P4/mmm TiAl(101) on R-3m YOF(0001) | r2SCAN+rVV10 | minimum interfacial distance: 2.10 Å | interface dipole: 1.50 eV
terbium phosphate (100) with a vanadium pentoxide (001) overlayer | r2SCAN+rVV10 | work of separation W$_{sep}$: 0.54 J m-2 | minimum interfacial distance: 2.51 Å | interface dipole: -0.49 eV
N in place of Si at the interface of SiO2 on Si(001), abrupt model, 1.69×10¹⁴ per cm² | r2SCAN meta-GGA (remark: another sort of site lies lower; energies inside the oxide are probably several eV too high; a lone dopant may differ; an idealized interface; this method failed its lab check) | energy difference, interstitial in the Si interior minus principal interface site: 0.92 eV | relative energy E$_{rel}$ on an interior Si lattice site (main interface site taken as zero): 1.10 eV | relative energy ΔE (Si site, Si atomic layer 6, main interface site = 0): 1.05 eV | dopant energy on the Si lattice site in the third Si atomic layer from the interface, relative to the primary interface site: 1.04 eV | substitutional impurity energy in the second atomic plane of silicon, referenced to the principal interface site: 0.00 eV | energy on the substitutional site in the first atomic layer of Si relative to the main interface site: 5.19 eV
silver aluminum telluride (110) with a neodymium monotelluride (100) overlayer | r2SCAN+rVV10 | minimum interfacial distance: 2.79 Å | interface dipole: -1.16 eV
sodium selenide (110) with a cadmium telluride (110) overlayer | r2SCAN+rVV10 | work of separation W$_{sep}$: 0.76 J m-2 | minimum interfacial distance: 2.72 Å | interface dipole: 1.38 eV
Cu$_{2}$HgSiTe$_{4}$ (001) with a ruthenium ditelluride (100) overlayer | r2SCAN+rVV10 | work of separation W$_{sep}$: 0.77 J m-2 | minimum interfacial distance: 2.70 Å | interface dipole: 0.37 eV
lead titanate/yttrium scandate heterostructure on YScO$_{3}$(001) | a dielectric-dependent hybrid + SOC | valence band lineup (first layer measured from the second layer): 1.096 eV | calculated energy gap of the first layer: 2.460 eV | calculated energy gap of the second layer: 6.718 eV
Ca$_{4}$Sb$_{2}$O (001) with a SrCaSn (101) overlayer | r2SCAN+rVV10 | work of separation W$_{sep}$: 0.73 J m-2 | minimum interfacial distance: 3.24 Å | interface dipole: -0.46 eV
hexagonal niobium nitride (10-10)/magnesium tantalate (100) | r2SCAN+rVV10 with HSE06 band edges (remark: this method failed a lab check: a barrier's change between two metals on one substrate) | n-SBH: 1.49 eV | p-SBH: 2.96 eV
silver iodide (111)B with a Ti$_{2}$InN (0001) overlayer | r2SCAN+rVV10 (remark: this method failed a lab check: work of separation) | work of separation W$_{sep}$: 2.55 J m-2
crystalline Rh$_{3}$Pt/amorphous hafnium oxide interface, with 7 O/nm² at the interface | r2SCAN with HSE06 band edges (remark: a learned potential made the glass; doubtful) | p-SBH: 1.791 eV
largely disordered PtZr/amorphous alumina interface | r2SCAN with HSE06 band edges (remark: a learned potential made the glass; doubtful) | p-SBH: 4.565 eV
largely disordered barium/amorphous zirconia interface | r2SCAN meta-GGA (remark: a learned potential made the glass; this method failed its lab check) | gate electrode EWF: 3.609 eV
silver (001) on top of lithium aluminate (100) | r2SCAN+rVV10 | separation between the metal and substrate slabs: 2.59 Å
amorphous Hf$_{0.9}$Ca$_{0.1}$O$_{1.9}$/silicon insulator-semiconductor interface | r2SCAN with hybrid band edges (remark: a learned potential made the glass; this method failed its lab check) | conduction band offset (CBO, the insulator relative to the semiconductor): 1.616 eV | valence band offset (VBO, hole barrier): 3.502 eV
P63/mcm Zr5Ge3(0001) on R-3m KYS2(0001) | r2SCAN+rVV10 | minimum interfacial distance: 2.62 Å | interface dipole: 2.54 eV